Computed values

Sn3Te2I2 (C2/m) was studied in rVV10, where its volume per atom equals 38 Å3/atom. Within HISS, MgCd2Hg2Se5 (I-4m2) (-3.6% uniaxial strain along [110]) is found to have a volume per atom of 28 Å3/atom. Within DFT (r2SCAN), ZrS2 (I4/m, no. 87) is found to have a volume per atom of 27 Å3/atom. Within hybrid DFT (HSE06), Ga3AlSb4 (Amm2) (+2.4% uniaxial strain along [001]) is found to have a volume per atom of 29 Å3/atom. Within BLYP, Mg4AuCu (I422, no. 97) is found to have a volume per atom of 20 Å3/atom. BaLaCu2As2 (P-3m1, no. 164) was studied in PET-OMat-S (machine-learned potential), where its volume per atom equals 24 Å3/atom. Within DFT (r2SCAN), K2SiH6 (P-3m1) is found to have a volume per atom of 12 Å3/atom. Within vdW-DF-C09, HfTiSe2Te2 (Pm, no. 6) ((100) biaxial strain, ε = +1.5%) is found to have a volume per atom of 25 Å3/atom. Within DFT (r2SCAN), Ni2WCu (P4/mmm, no. 123) is found to have a volume per atom of 12 Å3/atom. VGe (P2_13, no. 198) was studied in optB88-vdW, where its volume per atom equals 15 Å3/atom. Within DFT-PBEsol, Ba3As6N8O6 (P-3) is found to have a volume per atom of 15 Å3/atom. Ag3Au3Zn4 (C2/m) was studied in hybrid DFT (HSE06), where its volume per atom equals 16 Å3/atom. LiAlC (F-43m) was studied in TM, where its volume per atom equals 10 Å3/atom. Within hybrid DFT (HSE06), Mg3CoMn6O16 (P3m1, no. 156) (remark: not the ground state) is found to have a volume per atom of 10 Å3/atom. RbTaSe2 (P-6m2, no. 187) was studied in DFT-PBEsol, where its volume per atom equals 23 Å3/atom. Within MS0, Ga3BP4 (P-4m2, no. 115) is found to have a volume per atom of 18 Å3/atom. HfZrTiN3 (P-6m2, no. 187) was studied in DFT-PBEsol, where its volume per atom equals 11 Å3/atom. Cs3KMoWO8 (P3m1, no. 156) was studied in AM05, where its volume per atom equals 22 Å3/atom. Within DFT (LDA), MgCd2Te3 (P3m1, no. 156) is found to have a volume per atom of 32 Å3/atom. Within PET-MAD-S 1.6 (machine-learned potential), K2HgSiSSe3 (Cm, no. 8) is found to have a volume per atom of 29 Å3/atom. CaY2SnO6 (R3) was studied in SevenNet-0 (machine-learned potential), where its volume per atom equals 14 Å3/atom. Within MACE-MPA-0 (machine-learned potential), KNaNb2O6 (R3m) is found to have a volume per atom of 13 Å3/atom. Sr2Au2Zn3Si3 (C2, no. 5) was studied in hybrid DFT (HSE06), where its volume per atom equals 20 Å3/atom. cubic MgO2 ((001) biaxial strain, ε = -1.5%) was studied in LAK, where its volume per atom equals 9 Å3/atom.